Simulation summary

| crystal | system | method | remark | result |
|---|---|---|---|---|
| Cl-terminated Si(100)-(2×1), one Cl per surface dimer atom | reaction Cl* + Ge2H6 → H* + GeH2(GeH3)Cl, 1.18 nm² of surface per supercell | ωB97M-V//r2SCAN+rVV10 | r2SCAN+rVV10 missed its lab check on barriers | activation barrier (from the adsorbed state) 1.52 eV; transition-state energy (relative to the separated reactants) 1.23 eV |
| amorphous Si₃N₄ with 4.3 NH₂ and 4.3 NH per 100 Å² of surface | reaction N-H* + Hf(OiPr)4 → N-Hf(OiPr)3* + iPrOH (Hf(OiPr)4 = tetraisopropoxohafnium) at a full inhibitor layer of acetylacetone (enol) (bound by Hacac + NH2* → C5H7O2* + NH3; 3.4 per nm²), less one molecule per cell,, 1.16 nm² of surface per supercell | r2SCAN+rVV10 | not checked against measurements; crowded by its periodic images; from a constrained structure, not a true saddle; its edge-sharing tetrahedra may be unusually reactive; one patch of a glass that a learned potential made; the slab has a lower form | activation barrier (from the adsorbed state) 2.72 eV |
| otherwise clean Si(001)-2×1, with its top layer of Ge | reaction SiHCl* → SiH* + Cl* (decomposition of an adsorbed fragment; the group's Cl moves to a surface Ge atom that is three or more bonds from its site) bridging neighbouring atoms of two dimers in one row (Ge and Ge), 2.36 nm² cell | r2SCAN+rVV10 | this method missed its lab check on barriers; a state with two lone dangling bonds may have a lower, spin-polarized form | activation barrier (from the start of the path) 1.02 eV; reverse barrier 0.77 eV |
| amorphous HfO₂ surface with an OH density of 6.7 nm⁻² | reaction O-H* + Mo(C6H6)2 → O-Mo(C6H6)(C6H6·H)*, 1.19 nm² of surface per supercell | rev-vdW-DF2//r2SCAN+rVV10 | r2SCAN+rVV10 missed its lab check on barriers; a lower path may exist; one patch of a glass that a learned potential made | activation barrier (from the adsorbed state) 1.55 eV |
| (101) surface of α-cristobalite SiO₂ with a single-silanol density of 4.9 nm⁻² | etch step (*O)2(*S)SiF + CH3F(g) → (*O)2SiF2 + *S(CH3) (CH3F breaking the Si-S back bond; S in place of one of the site's O neighbours), simulation box with 1.63 nm² in-plane area | r2SCAN+rVV10 | this method missed its lab check on barriers | activation barrier (from the adsorbed state) 1.79 eV; transition-state energy (relative to the separated reactants) 1.37 eV |
| Cu₂O(100) with 5.6×10¹⁴ cm⁻² bridging OH (copper native oxide model) | reaction OH* + aniline → NHPh* + H2O, 1.43 nm² of surface per supercell | rev-vdW-DF2//r2SCAN+rVV10 | r2SCAN+rVV10 missed its lab check on barriers | activation barrier (from the adsorbed state) 0.66 eV; transition-state energy (relative to the separated reactants) -0.10 eV |
| hydroxylated anatase TiO₂(001) with 4.7 terminal OH/nm² | reaction O-H* + (O)2Ti(OiPr)2* → (O)3Ti(OiPr)* + iPrOH (later ligand exchange; following O-H* + Ti(OiPr)4 → O-Ti(OiPr)3* + iPrOH and then O-H* + O-Ti(OiPr)3* → (O)2Ti(OiPr)2* + iPrOH; the grafted Ti is bonded to two O of the surface), slab model with a 1.28 nm² lateral cell | rev-vdW-DF2//r2SCAN+rVV10 | r2SCAN+rVV10 missed its lab check on barriers; may be largely strain | activation barrier 0.45 eV; reverse barrier (from the adsorbed products) 0.12 eV; overall barrier (largest rise from any state to a later one, desorption included) 1.05 eV |
| fluorinated (10-10) facet of wurtzite-phase ZnO carrying 11.9 F per square nanometre | ligand transfer F* + SiCl2(CH3)2 → Cl* + SiFCl(CH3)2, which hands Cl to a top Zn atom (originally bonded to 4 F and 1 O), periodic surface cell, 1.34 nm² in area | HSE06-D3(BJ)//r2SCAN+rVV10 | r2SCAN+rVV10 missed its lab check on barriers; a higher saddle may lie on the way; the surface is metastable, as it has a lower form | activation barrier (from the adsorbed state) 0.63 eV; transition-state energy (relative to the separated reactants) -0.03 eV; reverse barrier (from the adsorbed products) 1.45 eV; overall barrier (largest rise from any state to a later one, desorption included) 0.63 eV |
| bare m-ZrO₂(-111) surface | ligand transfer O* + SOCl2 → O-SOCl* + Cl*, which hands Cl to a top Zr atom (originally bonded to 6 O), periodic surface cell, 1.33 nm² in area | rev-vdW-DF2//r2SCAN+rVV10 | not checked against measurements; the ligand ends on another atom | activation barrier (from the adsorbed state) 0.07 eV; transition-state energy (relative to the separated reactants) -0.91 eV; reverse barrier 1.80 eV; overall barrier (largest rise from any state to a later one) 0.07 eV |
| clean (100)-oriented TiN surface | reaction Ru(C6H6)(chd) → Ru(chd)* + C6H6* (Ru(C6H6)(chd) = (benzene)(1,3-cyclohexadiene)ruthenium) at a full inhibitor layer of bis(dimethylamino)dimethylsilane (bound by SiMe2(NMe2)2 → SiC4H12N* + C2H6N*; 1.1 per nm²), 1.78 nm² of surface per supercell | r2SCAN+rVV10 | not checked against measurements; an unconfirmed saddle; its electronic state is in doubt | activation barrier (from the adsorbed state) 1.74 eV |
| bare Ge(100), with buckled dimers (p(2×2)) | reaction SiH3Cl → SiH3* + Cl*, 1.28 nm² cell | HSE06-D3(BJ)//r2SCAN+rVV10 | r2SCAN+rVV10 missed its lab check on barriers; a lower path may exist | activation barrier (from the adsorbed state) 0.26 eV; transition-state energy (relative to the separated reactants) -0.32 eV |
| Cu(100), with half a layer of Cl in fourfold hollows (c(2×2)) | reaction SiMe3(NMe2) → C5H14NSi* + H* (by C-H scission, on the surface's metal atoms; SiMe3(NMe2) = (dimethylamino)trimethylsilane), 1.01 nm² of surface per supercell | r2SCAN+rVV10 | this method missed its lab check on barriers | activation barrier (from the adsorbed state) 1.56 eV; transition-state energy (relative to the separated reactants) 0.98 eV |
| clean β2(2×4)-reconstructed GaAs(001) | reaction GaCl3(g) → GaCl2* + Cl* (dissociative adsorption; GaCl2 goes to the Ga atom and Cl to the As atom) at a threefold atom at the trench's edge and the dimer atom that it bears (bare Ga and bare As), slab model with a 2.55 nm² lateral cell | r2SCAN+rVV10 | this method missed its lab check on barriers; one fragment hasn't reached its own site | activation barrier (from the adsorbed state) 1.85 eV; transition-state energy (relative to the separated reactants) 0.19 eV |
| pristine amorphous Al₂O₃ | reaction MoF6 → MoF5* + F*, 1.11 nm² of surface per supercell | rev-vdW-DF2//r2SCAN+rVV10 | r2SCAN+rVV10 missed its lab check on barriers; a higher saddle may lie on the way; one patch of a glass that a learned potential made; the adsorbed molecule has a nearly broken bond | activation barrier (from the adsorbed state) 0.09 eV |
| AlN(0001), with NH2 on three in four of the top Al atoms and NH3 on the rest | reaction MoCl5 → MoCl4(NH)* + Cl* (in which its Mo-Cl bond parts, with what it took from the surface in brackets), 1.00 nm² cell | optB88-vdW//r2SCAN+rVV10 | r2SCAN+rVV10 missed its lab check on barriers; includes a surface proton's move; other bonds change too; the polar slab has an unscreened field | activation barrier (from the adsorbed state) 1.44 eV |
| bare Mo(110) slab | reaction MoO2Cl2 → MoO2Cl2* (between the inhibitors) at a full inhibitor layer of trimethoxy(propyl)silane (bound by Si(nPr)(OMe)3 → SiC5H13O2* + CH2O* + ½ H2; 2.0 per nm²), 1.54 nm² of surface per supercell | optB88-vdW//r2SCAN+rVV10 | not checked against measurements; the adsorbed precursor is ionized, so this holds only at about one per cell; the top may be a constrained point on the way into the layer | activation barrier (from the adsorbed state) 0.08 eV |